compound & case & method & remark & result \\
\hline
bare Mo(110) & O atom (in C4O4W; bonded to C and W) of the adsorbed product of the step W(CO)5* → W(CO)4* + CO* (earlier: W(CO)6 dissociates at its bond to CO), coverage 0.89 per nm² & r²SCAN+rVV10 & the product may have lower forms & internuclear distance of the oxygen-carbon bond 1.31 angstrom; internuclear distance of the oxygen-tungsten bond 2.05 angstrom; height z (z = 0 at the top heavy atom of the adsorbate-free surface) 2.8 angstrom \\
bare (010) surface of NiSi (space group Pnma, b < a and b < c) & O atom (bonded to C, and to Si of the surface) of intact adsorbed COS, coverage 0.89 per nm² & r²SCAN+rVV10 & the thin slab distorts; the surface is metastable, as it has a lower form & internuclear distance of the oxygen-carbon bond 1.31 angstrom; d(O–Si_surf) 1.79 angstrom; height z (z = 0 at the top heavy atom of the adsorbate-free surface) 1.5 angstrom \\